Task: estimate the PET-OMat-S (machine-learned potential) result for TlRhSe2 in R-3m.
Answer: formation enthalpy -0.39 eV per atom